Computed values

We ran PBEsol on RhPd<sub>3</sub> [I4/mmm] (on the lattice of RhCu3) and found that its density of states within about 0.2 eV of the Fermi energy is 1.593 states/eV per atom, its Fermi-surface average of v<sub>F</sub> is 3.225 10⁵ m/s, its mean ρ<sub>0</sub> × λ over crystal directions is 4.237 10⁻¹⁶ Ω m², its ρλ perpendicular to the c-axis is 4.012 10⁻¹⁶ Ω m² and its ρ<sub>0λ</sub> along c is 4.771 10⁻¹⁶ Ω m².

When TaNbCN [Pmm2] (on the lattice of TaWCN) is calculated with HSE12, the density of states within about 0.2 eV of the Fermi energy is 0.365 states/eV per atom and the Fermi-surface average of v<sub>F</sub> is 5.128 10⁵ m/s.